DFT results

1. intermetallic U3Ni3Sn4 (I-43d, no. 220): r2SCAN density ρ 10.78 g/cm³, energy relative to competing phases -12 meV atom⁻¹, cohesion energy 4.70 eV atom⁻¹, DOS at EF 0.95 per eV per atom
2. ordered ZnTe0.5Se0.5 (P-4m2, no. 115): HSE06 calculated band gap Eg 2.0 eV [experiment: ZnTe0.5Se0.5 (alloy, F-43m): band gap = 2.3 eV]